DFT results

Zr₂Be₃Si [Fmmm] / DFT-r2SCAN / density: 4.68 g/cm³ / energy above competing phases: 28 meV/atom / cohesive energy: 5.09 eV/atom / states at Fermi level: 0.37 per eV per atom
NiRuGa₂ [P4/mmm] / DFT-r2SCAN / density: 9.73 g/cm³ / energy above competing phases: 11 meV/atom / cohesive energy: 4.54 eV/atom / states at Fermi level: 0.34 per eV per atom